Task: estimate the DFT (LDA) result for an Ag₃Au₂Pd₂(110) slab (space group C2/m, No. 12) (film 11.0 angstroms in thickness).
Answer: vacuum work function 5.2 eV

Task: estimate the DFT-HSE06 result for a δ-Cr(001) slab (film 10.7 angstroms in thickness).
Answer: vacuum work function 4.9 eV
Measurements on Cr (Im-3m) find a work function of 4.58 eV (zero-temperature intercept of linear fit in T).

Q: What does BEEF-vdW give for a (001)-cut slab of Al₄CoY₂Ge₂ (≈10-Å-thick layer with the outermost Y substituted by Sc, indices in the ordered crystal's lattice basis)?
A: The vacuum work function is 3.6 eV.

Task: estimate the DFT-r2SCAN result for the (010) surface of Sc3Hf2ZrN6 (space group C2/m) (4.8 Å film).
Answer: vacuum work function 2.9 eV

Task: estimate the DFT-HSE06 result for a ZnSrLiF₆(112̄0) slab (space group P312, No. 149) (film 10.3 angstroms in thickness).
Answer: vacuum work function 9.5 eV

Task: estimate the DFT-HSE06 result for a HgSbAs(112̄0) slab (space group P3m1, No. 156) (film 21.8 angstroms in thickness).
Answer: vacuum work function 4.2 eV

Q: What does r2SCAN+SOC give for a CuBaSi(001) slab (space group P2₁3, No. 198) (film 13.1 angstroms in thickness)?
A: The vacuum work function is 2.9 eV.

Q: What does LAK give for the (110) surface of Pb2SSe (space group I41/amd) (6.4 Å film)?
A: The vacuum work function is 4.4 eV.

Task: estimate the DFT-HSE06 result for a Sn₅In₄(010) slab (space group C2/m, No. 12) (film 4.8 angstroms in thickness).
Answer: vacuum work function 4.4 eV

Task: estimate the DFT-HSE06 result for a VHf₂C₃(001) slab (space group I4/mmm, No. 139) (film 13.3 angstroms in thickness).
Answer: vacuum work function 3.4 eV

Q: What does optB88-vdW give for an ordered Hf₀.₅Zr₀.₅N(112̄0) slab (space group P6̄m2, No. 187) (film 4.7 angstroms in thickness)?
A: The vacuum work function is 3.8 eV.

Q: What does DFT-r2SCAN give for a BiIr₂O₆(112̄0) slab (space group P3̄1m, No. 162) (film 7.9 angstroms in thickness) (remark: not the ground state)?
A: The vacuum work function is 5.7 eV.

Task: estimate the DFT-HSE06 result for the (10-10) surface of Ta2PdAl3 (space group P63/mmc) (4.5 Å film).
Answer: vacuum work function 4.4 eV

Q: What does DFT-HSE06 give for a CsCl-type AgLa(110) slab (space group Pm3̄m, No. 221) (film 8.0 angstroms in thickness)?
A: The vacuum work function is 3.0 eV.

Q: What does DFT (LDA) give for a CuZrSi₂(100) slab (space group P4/nmm, No. 129) (film 7.4 angstroms in thickness)?
A: The vacuum work function is 4.6 eV.

Task: estimate the r2SCAN+SOC result for an InPtMg₂Sr(100) slab (space group I4mm, No. 107) (film 8.7 angstroms in thickness).
Answer: vacuum work function 3.3 eV